{"formula": "tetragonal ordered CuIn0.5Al0.5S2 (100)", "sg": "I-42m, tetragonal", "case": "8.1 Å thick layer", "xc": "HSE06", "calculated energy band gap [eV]": 1.53}
{"formula": "orthorhombic Ca2Pd2Cu (100)", "sg": "Fdd2, orthorhombic", "case": "9.6 Å thick layer", "xc": "EV93", "electron work function [eV]": 2.84}
{"formula": "trigonal Pt3Bi4Te2", "sg": "P31m, trigonal", "xc": "PBEsol", "D(E) averaged from about 0.4 eV below to about 0.4 eV above E_F [states/eV per atom]": 0.453}
{"formula": "rhombohedral AgNCO", "sg": "R-3, rhombohedral", "case": "point defect Co(Ag), 8.33% Co substitution", "xc": "vdW-DF2", "total magnetization of the cell [Bohr magnetons]": 2, "maximum local spin moment [Bohr magnetons]": 1.875}